Y3Fe2In (space group P4/mmm)
functional: DFT (r2SCAN)
remark: doubtful: it relaxed to a cell whose proportions differ from the given one's by over 8%
lowest zone-center optical phonon frequency (negative if imaginary): 58.89 1/cm

MgBe2As2 (space group P-3m1)
functional: PET-OMat-S (machine-learned potential)
volume per atom: 16.1 Å³/atom

Mg2Pb2SnS5 (space group No. 160), uniaxial [0001] strain of -2.4%
functional: MACE-MPA-0 (machine-learned potential)
strain energy E_s: 2.866 meV atom⁻¹
uniaxial stress (tension positive): -1.609 GPa

Ti5AlC2 (space group No. 187)
functional: DFT (PBEsol)
single-crystal elastic constant C33: 266.4 GPa
single-crystal elastic constant C44: 87.88 GPa
VRH Poisson's ratio: 0.223
longitudinal wave speed c_L in a polycrystal: 7.907 km s⁻¹
transverse acoustic velocity v_T in polycrystalline form: 4.722 km s⁻¹
θ_D from elastic constants: 650.2 K